Computed values

Calculations on the etch step (*O)2SiF2 + HF(g) + MeOH(g) → (*O)SiF3 + *OH + CH3OH(g) (HF breaking the Si-O back bond, with MeOH as the proton's relay) on hydroxylated (0001) surface of α-quartz SiO₂ with 9.7 geminal Si-OH groups per nm² (supercell cross-section 1.44 nm²) with rev-vdW-DF2//r2SCAN+rVV10 (remark: not checked against measurements; a better way to the gas may need less) yield an E_des of the gaseous product of 0.47 eV.